formula & space group & system & functional & remark & result \\
\hline
WTi$_2$IrO$_8$ & Cmm2 & $\mathrm{F_{O}}$ defect (site 2 of 4), 6.25% F substitution & HISS & - & DOS near E$_F$ (about ±0.4 eV) 0.101 states/eV per atom \\
Y2InSn2 & P4/mbm & (100) surface, 15.4 Å film & DFT (PBEsol) & doubtful & DOS near E$_F$ (about ±0.2 eV) 0.462 states/eV per atom \\
Sn$_2$S$_3$ (tin sesquisulfide) & P2$_1$/m & nanosheet, 1L nanosheet & BEEF-vdW & - & enthalpy of formation -0.36 eV/atom \\
Zr$_5$RuCo$_4$(110) slab & P4/mmm & 4.5 Å thin film & r2SCAN+rVV10 & doubtful: it includes the strain energy of another functional's geometry & surface energy 2.14 J m-2 \\
Ti$_4$VGe$_3$(101) slab & I4/mcm & 8.8 Å thin film & DFT-LDA & - & work function φ 3.95 eV \\
KNa2SbCl6 & R3 & neutral K interstitial, 30-atom cell & MS0 & - & calculated largest eigenvalue gap in the neighborhood of the Fermi level 2.490 eV; calculated energy of the lowest unoccupied state relative to the highest occupied state 1.079 eV \\
Zr$_2$S & P6$_3$/mmc & - & HSE12 & - & DOS near E$_F$ (about ±0.4 eV) 0.305 states/eV per atom \\
MnFe2Ni2 & P4/mmm & (110) surface, 5.2 Å film & DFT (PBEsol) & doubtful & surface energy 2.83 J m-2 \\
Cr2RhN & R3m & (11-20) surface, 4.0 Å film & r2SCAN meta-GGA & - & surface energy 2.61 J m-2 \\
ordered Hg$_{0.4}$Zn$_{0.6}$S(100) slab & Imm2 & 5.9 Å thin film & DFT (PBEsol) & - & surface energy 0.41 J m-2 \\
Ti$_7$NbN$_8$ & R$\bar{3}$m & $\mathrm{Bi_{Ti}}$ defect (site 1 of 4), 3.57% Bi substitution & r2SCAN meta-GGA & - & DOS near E$_F$ (about ±0.4 eV) 0.413 states/eV per atom \\
CuRuBr$_6$ & C2/m & - & rVV10 & doubtful & V/N 27.0 A^3/atom \\
CrMn2Co & P4/mmm & (110) surface, 4.0 Å film & DFT (PBEsol) & doubtful & surface energy 2.76 J m-2 \\
TaMn$_2$Si & Fm$\bar{3}$m & - & HSE06 hybrid DFT & - & calculated E$_g$ 0.00 eV \\
SrZnAsF(100) slab & P4/nmm & 6.1 Å thin film & r2SCAN meta-GGA & - & E$_{vac}$ − E$_{VBM}$ 3.59 eV \\
ordered In$_{0.2}$Ga$_{0.2}$Al$_{0.6}$Sb(010) slab & Imm2 & 8.8 Å thin film & PBEsol+D3(BJ) & - & electron affinity (EA) 4.07 eV \\
K$_3$Ag$_3$Sb$_2$ & R$\bar{3}$m & - & SevenNet-0+D3(BJ) (machine-learned potential) & - & Voigt–Reuss–Hill shear modulus 8.59 GPa; E$_{VRH}$ 22.91 GPa; single-crystal elastic constant C11 37.77 GPa; single-crystal elastic constant C12 15.74 GPa; single-crystal elastic constant C13 15.07 GPa; single-crystal elastic constant C33 39.76 GPa \\
ThCr2Si2-type SrCo$_2$Si$_2$ & - & - & HSE06 hybrid DFT & - & calculated E$_g$ 0.00 eV \\
ZrS$_2$ (zirconium disulfide) & P2$_1$/m & (100) face, 4.8 Å thin film & HISS & - & electron affinity (EA) 4.76 eV \\
Co2Ge3 & C2/c & (010) surface, 9.9 Å film & HSE06 hybrid DFT & doubtful: it includes the strain energy of another functional's geometry & surface energy 1.25 J m-2 \\
Hg$_3$Zn$_4$Te$_7$ & P1 & $\mathrm{Cd_{Hg}}$ defect (site 1 of 3), substituted fraction x = 1/6 & DFT (PBEsol) & - & ΔE$_{sub}$ -0.48 eV \\
BaSrZn2SiSn & P3m1 & - & r2SCAN+SOC & doubtful: it includes the strain energy of another functional's geometry & enthalpy of formation -0.54 eV/atom \\
Sn$_6$S$_5$ & C2/m & - & PET-OMAD-S (machine-learned potential) & - & V/N 23.5 A^3/atom \\
Ca$_4$MgTe$_3$S$_2$ & Imm2 & - & SevenNet-0 (machine-learned potential) & - & enthalpy of formation -1.63 eV/atom \\